Computed values

crystal; space group; system; functional; remark; result
RhIr₂Te₆; No. 12; -; r²SCAN, for the best-conducting or the mean polarisation; above a zero of ε1 at 0.71 eV that is too damped to count; energy of the lowest plasmon for the best-conducting or the mean polarisation 19.17 eV
La₄Te₃; No. 220; -; r²SCAN+rVV10, for the best-conducting or the mean polarisation; above a zero of ε1 at 2.43 eV that is too damped to count; energy of the lowest plasmon for the best-conducting or the mean polarisation 12.09 eV
Heusler Ru₂MnGa; -; -; r²SCAN, for the best-conducting or the mean polarisation; above a zero of ε1 at 0.36 eV that is too damped to count; energy of the lowest plasmon for the best-conducting or the mean polarisation 7.61 eV
SrMg2Zn4; Immm; -; r²SCAN, for the best-conducting or the mean polarisation; -; energy of the lowest plasmon for the best-conducting or the mean polarisation 11.63 eV
Hf₅ZnSb₃; No. 193; -; r²SCAN+rVV10, for the best-conducting or the mean polarisation; above a zero of ε1 at 0.60 eV that is too damped to count; energy of the lowest plasmon for the best-conducting or the mean polarisation 18.36 eV
DyRuGa₃; No. 221; -; r²SCAN, for the best-conducting or the mean polarisation; above a zero of ε1 at 0.93 eV that is too damped to count; energy of the lowest plasmon for the best-conducting or the mean polarisation 16.10 eV
ThCo₂Ga₃; No. 191; -; r²SCAN, for the best-conducting or the mean polarisation; above a zero of ε1 at 2.25 eV that is too damped to count; energy of the lowest plasmon for the best-conducting or the mean polarisation 14.99 eV
V₅GaC₂; No. 71; -; r²SCAN, for the best-conducting or the mean polarisation; above a zero of ε1 at 1.08 eV that is too damped to count; energy of the lowest plasmon for the best-conducting or the mean polarisation 21.96 eV
TiTa₃; No. 225; -; r²SCAN, for the best-conducting or the mean polarisation; above a zero of ε1 at 2.08 eV that is too damped to count; energy of the lowest plasmon for the best-conducting or the mean polarisation 13.82 eV
pyrite-type palladium diselenide; -; -; r²SCAN, for the best-conducting or the mean polarisation; above a zero of ε1 at 2.00 eV that is too damped to count; energy of the lowest plasmon for the best-conducting or the mean polarisation 21.48 eV
A15 Nb3Ga; Pm-3n; -; r²SCAN, for the best-conducting or the mean polarisation; above a zero of ε1 at 1.70 eV that is too damped to count; energy of the lowest plasmon for the best-conducting or the mean polarisation 19.50 eV
Th₂GeBr₂; No. 166; -; r²SCAN, for the best-conducting or the mean polarisation; above a zero of ε1 at 1.54 eV that is too damped to count; energy of the lowest plasmon for the best-conducting or the mean polarisation 11.12 eV
Tm₆Ni₂Si; No. 71; -; r²SCAN, for the best-conducting or the mean polarisation; above a zero of ε1 at 1.89 eV that is too damped to count; energy of the lowest plasmon for the best-conducting or the mean polarisation 14.11 eV
Er₃InN; No. 221; wavelength: 555, thickness: 200; PBEsol, for the best-conducting or the mean polarisation; -; "energy of the lowest plasmon for the best-conducting or the mean polarisation 0.72 eV; photon energy at which transitions between bands give an ε2 of 1 for the best-conducting or the mean polarisation 1.01 eV"
LaPtGa₃; No. 119; -; r²SCAN, for the best-conducting or the mean polarisation; above a zero of ε1 at 1.68 eV that is too damped to count; energy of the lowest plasmon for the best-conducting or the mean polarisation 14.04 eV
CuRuO4; Pnc2; -; r²SCAN, for the best-conducting or the mean polarisation; above a zero of ε1 at 0.22 eV that is too damped to count; energy of the lowest plasmon for the best-conducting or the mean polarisation 10.50 eV
ScTi₂Sn; No. 63; -; r²SCAN, for the best-conducting or the mean polarisation; above a zero of ε1 at 0.39 eV that is too damped to count; energy of the lowest plasmon for the best-conducting or the mean polarisation 15.51 eV
Zr₅Zn₄; No. 139; -; r²SCAN, for the best-conducting or the mean polarisation; above a zero of ε1 at 0.48 eV that is too damped to count; energy of the lowest plasmon for the best-conducting or the mean polarisation 15.41 eV
Y3TeSe3; I4132; -; r²SCAN, for the best-conducting or the mean polarisation; -; energy of the lowest plasmon for the best-conducting or the mean polarisation 1.19 eV
Hf₂Sn; No. 194; -; r²SCAN+rVV10, for the best-conducting or the mean polarisation; above a zero of ε1 at 1.97 eV that is too damped to count; energy of the lowest plasmon for the best-conducting or the mean polarisation 16.63 eV
Pt₅Ag₇; No. 164; -; r²SCAN, for the best-conducting or the mean polarisation; above a zero of ε1 at 5.94 eV that is too damped to count; energy of the lowest plasmon for the best-conducting or the mean polarisation 23.04 eV
LaMg₃Ir; No. 11; -; r²SCAN, for the best-conducting or the mean polarisation; -; energy of the lowest plasmon for the best-conducting or the mean polarisation 10.58 eV
ThCoC₂; No. 38; -; r²SCAN, for the best-conducting or the mean polarisation; above a zero of ε1 at 0.71 eV that is too damped to count; energy of the lowest plasmon for the best-conducting or the mean polarisation 16.03 eV
ScHf2N3; P-3m1; -; r²SCAN+rVV10, for the best-conducting or the mean polarisation; -; energy of the lowest plasmon for the best-conducting or the mean polarisation 2.81 eV
Fe₅Co₂; No. 166; -; r²SCAN, for the best-conducting or the mean polarisation; above a zero of ε1 at 2.26 eV that is too damped to count; energy of the lowest plasmon for the best-conducting or the mean polarisation 6.98 eV
perovskite SrRhO₃; No. 62; -; r²SCAN, for the best-conducting or the mean polarisation; -; energy of the lowest plasmon for the best-conducting or the mean polarisation 0.87 eV
Ti₂V₂C₃; No. 166; -; r²SCAN, for the best-conducting or the mean polarisation; above a zero of ε1 at 0.65 eV that is too damped to count; energy of the lowest plasmon for the best-conducting or the mean polarisation 12.28 eV
TiNi6Ga; P4/mmm; wavelength: 555, thickness: 200; PBEsol, for the best-conducting or the mean polarisation; above a zero of ε1 at 0.36 eV that is too damped to count; energy of the lowest plasmon for the best-conducting or the mean polarisation 13.23 eV
perovskite SrIrO3; Pnma; -; r²SCAN, for the best-conducting or the mean polarisation; -; energy of the lowest plasmon for the best-conducting or the mean polarisation 1.13 eV
Zr3S4; Cmmm; -; r²SCAN, for the best-conducting or the mean polarisation; above a zero of ε1 at 2.62 eV that is too damped to count; energy of the lowest plasmon for the best-conducting or the mean polarisation 20.30 eV
Sr₂Au₃Bi; No. 11; -; r²SCAN, for the best-conducting or the mean polarisation; above a zero of ε1 at 0.81 eV that is too damped to count; energy of the lowest plasmon for the best-conducting or the mean polarisation 10.81 eV
Lu₂Mo₂C₃; No. 12; -; r²SCAN, for the best-conducting or the mean polarisation; above a zero of ε1 at 1.41 eV that is too damped to count; energy of the lowest plasmon for the best-conducting or the mean polarisation 18.37 eV